| Formula | Symmetry | Case | Theory | Result | lab value |
|---|---|---|---|---|---|
| cubic BAs | F-43m | +0.8% uniaxial strain along [110] | PET-OMat-S (machine-learned potential) | lowest optical phonon at the zone centre (negative if imaginary) 678.1 cm⁻¹ | - |
| WC-type NbN | - | under uniaxial strain of -3% in the [11-20] direction | vdW-DF3-opt2 | lowest optical phonon at the zone centre (negative if imaginary) 527.2 cm⁻¹ | - |
| V4NiGaC2 | P-6m2, hexagonal | - | PBEsol | lowest optical phonon at the zone centre (negative if imaginary) 92.57 cm⁻¹; resistivity from phonons at 300 K (in the basal plane) 35.05 μΩ cm; resistivity from phonons at 300 K (along c) 100.2 μΩ cm; electron-phonon coupling constant λ 0.321; electrons' mean free path at 300 K 4.025 nm | - |
| GaTaO4 | F-43m, cubic | - | r2SCAN | lowest optical phonon at the zone centre (negative if imaginary) 18.93 cm⁻¹; mean electronic relative permittivity 2.248; long-wavelength refractive index (mean over directions) 1.499; birefringence (extraordinary less ordinary index) 0.000 | - |
| Rb2CdF2I2 | I4/mmm, tetragonal | - | SevenNet-0 (machine-learned potential) | lowest optical phonon at the zone centre (negative if imaginary) 35.14 cm⁻¹ | - |
| K2SnCl2I4 | C2/m, monoclinic | - | rev-vdW-DF2 | lowest optical phonon at the zone centre (negative if imaginary) -30.40 cm⁻¹ | - |
| Cu2ZnTiS2Se2 | Fmm2, orthorhombic | - | r2SCAN | lowest optical phonon at the zone centre (negative if imaginary) 67.38 cm⁻¹ | - |
| Mo2In3Sb | Fmm2, orthorhombic | - | HSE06 | lowest optical phonon at the zone centre (negative if imaginary) 91.39 cm⁻¹ | - |
| Cs2MoOF5 | I4mm, tetragonal | under biaxial strain of -1.2% in the (001) plane | PBEsol0 | lowest optical phonon at the zone centre (negative if imaginary) 42.93 cm⁻¹ | - |
| Ba2AuInO4 | P4/mmm, tetragonal | - | PBEsol | lowest optical phonon at the zone centre (negative if imaginary) 52.63 cm⁻¹; onset of strong absorption (10 per μm) 3.325 eV; reflectance at 589 nm 18.53 %; refractive index at 589 nm 2.511; extinction coefficient at 589 nm 0.039; refractive index at 193 nm 1.962 | - |
| Sr2Au | Pnnm | - | HSE06 | lowest optical phonon at the zone centre (negative if imaginary) 34.20 cm⁻¹ | - |
| K2CuF2Br2 | C2/m, monoclinic | - | HISS | lowest optical phonon at the zone centre (negative if imaginary) -46.09 cm⁻¹ | - |
| CaLa2SnO6 | R3 | - | PBEsol | lowest optical phonon at the zone centre (negative if imaginary) 102.1 cm⁻¹; mean electronic relative permittivity 4.501; long-wavelength refractive index (mean over directions) 2.122; birefringence (extraordinary less ordinary index) -0.071 | - |
| CsZnTlH4 | I4mm, tetragonal | - | PET-MAD-S 1.6 (machine-learned potential) | lowest optical phonon at the zone centre (negative if imaginary) -481.0 cm⁻¹ | - |
| Ni2S | Cmcm | on the lattice of Ni2Se | rVV10 | lowest optical phonon at the zone centre (negative if imaginary) 109.2 cm⁻¹ | - |
| MgHgPb2As3P | P1, triclinic | in the unit cell of MgHgSn2As3P | r2SCAN | lowest optical phonon at the zone centre (negative if imaginary) 26.02 cm⁻¹ | - |
| Zn4InGaO7 | P6_3/mmc, hexagonal | - | r2SCAN | lowest optical phonon at the zone centre (negative if imaginary) 24.99 cm⁻¹; mean electronic relative permittivity 4.152; long-wavelength refractive index (mean over directions) 2.038 | - |
| Cd5S2Se3 | R3m | -1% biaxial strain in the (0001) plane | PBEsol | lowest optical phonon at the zone centre (negative if imaginary) 24.27 cm⁻¹ | - |
| CoSbS | P2_13, cubic | - | PBEsol | lowest optical phonon at the zone centre (negative if imaginary) 113.3 cm⁻¹; mean lattice thermal conductivity at 300 K 15.27 W/(m K); mean lattice thermal conductivity at 300 K with a single isotope of each element 15.46 W/(m K) | CoSbS (phase not stated): thermal conductivity = 9.6 W/(m K) (298 K) |
| Cd5Zn3Se4Te4 | R3m | - | MACE-MPA-0 (machine-learned potential) | lowest optical phonon at the zone centre (negative if imaginary) 15.50 cm⁻¹ | - |
| ordered Hg0.25Zn0.75Te | P3m1, trigonal | - | Stillinger-Weber (force field) | lowest optical phonon at the zone centre (negative if imaginary) 31.57 cm⁻¹ | - |
| BaSrBiAsO6 | R3, rhombohedral | - | PBEsol | lowest optical phonon at the zone centre (negative if imaginary) 54.58 cm⁻¹; mean electronic relative permittivity 5.674; long-wavelength refractive index (mean over directions) 2.382; birefringence (extraordinary less ordinary index) -0.073 | - |
| MgZn4S3Te2 | Imm2, orthorhombic | under uniaxial strain of -1% in the [100] direction | PBEsol | lowest optical phonon at the zone centre (negative if imaginary) 37.98 cm⁻¹ | - |
| Cd3ZnSe3Te | Pm, monoclinic | under biaxial strain of -1.6% in the (010) plane | PBEsol | lowest optical phonon at the zone centre (negative if imaginary) 32.17 cm⁻¹ | - |